Computed values

At the r2SCAN meta-GGA level, Ge1 Mo1 O4 in C2/m, monoclinic shows a mean atomic volume of 10.2 Å³ per atom. According to r2SCAN meta-GGA, Mn1 O1 Sb1 Sm1 in P4/nmm, tetragonal has a mean atomic volume of 20.4 Å³ per atom. According to DFT (PBEsol), C4 Mo2 Ti2 V1 in P-3m1, trigonal has a mean atomic volume of 10.4 Å³ per atom. According to r2SCAN meta-GGA, Al1 B5 Zr3 in R32, rhombohedral has a mean atomic volume of 11.6 Å³ per atom. According to r2SCAN+rVV10, Ag3 Au3 P12 Sn10 in R3m, rhombohedral has a mean atomic volume of 22.7 Å³ per atom. At the r2SCAN meta-GGA level, Ag3 Li4 Se1 in Cmcm, orthorhombic shows a mean atomic volume of 16.9 Å³ per atom. At the r2SCAN meta-GGA level, Hf1 O6 Pb2 Ti1 in R3, rhombohedral shows a mean atomic volume of 16.8 Å³ per atom. According to r2SCAN+U, Mo1 O4 Zn3 in P-4m2, tetragonal has a mean atomic volume of 12.5 Å³ per atom.